Computed values

elpasolite CuNaRb2F6, temperature: 300 / Boltzmann equation in r2SCAN+U / mean width of the phonons, as a share of their frequency, at 300 K by the Boltzmann equation in r2SCAN+U 4.98 % / share of the lattice thermal conductivity that is tunnelling between modes at 300 K by the Boltzmann equation in r2SCAN+U 7.53 %
Ca4Al6O13 [I-43m] / Boltzmann equation in r2SCAN+U / mean width of the phonons, as a share of their frequency, at 300 K by the Boltzmann equation in r2SCAN+U 1.40 %
Li3Mn2Cl8 [C2/m] / Boltzmann equation in r2SCAN+U+rVV10 / mean width of the phonons, as a share of their frequency, at 300 K by the Boltzmann equation in r2SCAN+U 17.1 %
BaSr2Y2Cu2PtO10 [C2/m], temperature: 300, grain: 20 / Boltzmann equation in r2SCAN+U / mean width of the phonons, as a share of their frequency, at 300 K by the Boltzmann equation in r2SCAN+U 6.06 % / share of the lattice thermal conductivity that is tunnelling between modes at 300 K by the Boltzmann equation in r2SCAN+U 32.91 %
Ni3V2O8 [Cmce], temperature: 300 / Boltzmann equation in r2SCAN+U+rVV10 / mean width of the phonons, as a share of their frequency, at 300 K by the Boltzmann equation in r2SCAN+U 1.33 % / share of the lattice thermal conductivity that is tunnelling between modes at 300 K by the Boltzmann equation in r2SCAN+U 3.12 %
orthorhombic FeLi2SiO4 [Pmn21], temperature: 300 / Boltzmann equation in r2SCAN+U / mean width of the phonons, as a share of their frequency, at 300 K by the Boltzmann equation in r2SCAN+U 1.38 % / share of the lattice thermal conductivity that is tunnelling between modes at 300 K by the Boltzmann equation in r2SCAN+U 3.19 %
tetragonal NiRb2O2 [I4/mmm] / Boltzmann equation in r2SCAN+U / mean width of the phonons, as a share of their frequency, at 300 K by the Boltzmann equation in r2SCAN+U 8.49 %
monoclinic Cr3AlLi4O8 [P2/m] / Boltzmann equation in r2SCAN+U / mean width of the phonons, as a share of their frequency, at 300 K by the Boltzmann equation in r2SCAN+U 1.90 %